First-principles data

Task: estimate the DFT-r2SCAN result for Mo3MgS4 (P-1, #2).
Answer: magnetic moment per atom 0.0 μB per atom

Q: What does DFT-r2SCAN give for Co2FeY (R-3m, #166)?
A: The magnetic moment per atom is 1.2 μB per atom.

Q: What does DFT-PBE give for Sc2MgO4 (Cmc21, #36)?
A: The magnetic moment per atom is 0.0 μB per atom.

Q: What does r2SCAN+rVV10 give for RbNaCaCl4 (P4122)?
A: The magnetic moment per atom is 0.0 μB per atom.

Task: estimate the DFT-HSE06 result for K2Be2O3 (I213).
Answer: magnetic moment per atom 0.0 μB per atom

Q: What does DFT-r2SCAN give for HfSc2CaO6 (R3, #146)?
A: The magnetic moment per atom is 0.0 μB per atom.

Task: estimate the DFT-r2SCAN result for Ni3Se2S (Cm, #8).
Answer: magnetic moment per atom 0.0 μB per atom

Q: What does HSEsol give for WC-type ZrS?
A: The magnetic moment per atom is 0.0 μB per atom.